formula	symmetry	case	functional	length of lattice vector a [Å]	lattice constant c [Å]	density [g/cc]	mean nearest-neighbour distance [Å]	shortest O nearest-neighbour distance [Å]	largest O–ligand distance in the first coordination shell [Å]	measured
dolomite CaMgC2O6	R-3	+1.5% uniaxial strain along [0001]	DFT (r2SCAN)	4.801	16.14	2.851	1.479	1.290	1.290	unstrained CaMgC2O6 (dolomite, R-3): a = 4.83, c = 16 Å (approximate value), density 2.87 g/cm³ (from specific gravity)